Simulation summary

formula, symmetry, system, theory, remark, result
HfSi2, Cmcm, "C49 structure, axes c < a < b, in shear on (010) along [001], other stresses relaxed", r2SCAN, -, effective elastic constant of the slowest sound wave at shear strain γ = 17.5% 0.6 GPa
wurtzite BeO, -, "Pt_i, under the most favourable growth conditions for the dopant, Δμ_Pt = 0 eV relative to the elemental phase", r2SCAN with HSE06 band edges, a lower state may be missing; not checked against measurements, "E_f(q = +1, EF = E_VBM) 8.31 eV; E_f(q = 0, EF = E_VBM) 11.91 eV; E_f(q = -2, EF = E_VBM) 25.62 eV; E_form (EF at midgap) 11.91 eV"
additional iridium atom in an amorphous Si-rich SiN:H matrix with 13 atomic percent hydrogen, -, "q = +1, EF = Eg/2 above the VBM, average of the lowest-energy sites of all cells", HSE06 on r2SCAN geometries, not checked against measurements; the glass is a bond-switching model; the glass settled further in some cells, E_sol vs. isolated Ir atom -5.95 eV
(0001) face of 4H-SiC with each surface silicon capped by a single OH group, -, "band of the Si-O stretch of O bonded to Hf and Si (mixed with the Si-O stretch of OH bonded to Si; one mode per cell) at the reacting site after the step O-H* + HfCl4 → O-HfCl3* + HCl, cell covering 1.0 square nanometres", rev-vdW-DF2, an idealized termination; the product may have lower forms, harmonic vibrational wavenumber ν̃ 954 cm^-1
"(NH2 + H)/AlN(10-10) (one Al-NH2 bond per top Al, one N-H bond per top N)", -, "Cl atom (in Cl3Si; bonded to Si; Cl-Si 2.09 Å; one of 2 alike) of the adsorbed product of the step N-H* + SiCl4 → N-SiCl3* + HCl, surface coverage 1.08 nm⁻²", HSE06 ΔSCF on r2SCAN+rVV10 geometries, "its lab check passed, but had no case like this; the product may have lower forms", "EB(Cl 2p3/2) (adsorbate-free surface E_vac = 0, calibrated to one experimental line) 203.11 eV"
hydrogen interstitial in low-density a-InGaZnO4 with a density of 4.75 g cm⁻³, -, "sample #6, 168 atoms", r2SCAN + transition-state theory, "a learned potential made the glass; the activation energy is too high, to judge by measurements", "log₁₀(D / cm² s⁻¹) at 100 °C for EF = E_CBM, including trapping at q = -1 -19.5; log₁₀(D / cm² s⁻¹) at 200 °C for EF = E_CBM, including trapping at q = -1 -15.9; log₁₀(D / cm² s⁻¹) at 300 °C for EF = E_CBM, including trapping at q = -1 -13.4; log₁₀(D / cm² s⁻¹) at 400 °C for EF = E_CBM, including trapping at q = -1 -11.7"
surface-fluorinated monoclinic HfO2(-111) (F coverage: 18.3 atoms/nm²), -, "ligand transfer F* + AlCl3 → Cl* + AlFCl2, which hands Cl to a top Hf atom (originally bonded to 5 F and 3 O), simulation cell with a 1.31 nm² cross-section parallel to the surface", HSE06-D3(BJ)//r2SCAN+rVV10, "not checked against measurements; the starting site has a lower form; the surface is metastable, as it has a lower form", "lowest bound-state energy found, referenced to the separated reactants -1.89 eV"
fluorine-terminated silicon (100) in the 2×1 reconstruction (one F at each end of every dimer), -, "one impact of a neutral 25 eV Xe atom, 0° incidence, line of flight 1.31 Å from Si located 2.5 Å under the top and 0.63 Å from Si located 3.9 Å under the top, surface temperature 0 K, at the frame of greatest force on the projectile", r2SCAN+rVV10 on r2SCAN geometries, "not checked against measurements; one trajectory, not a mean", E_pot relative to the resting slab plus the isolated projectile 10.11 eV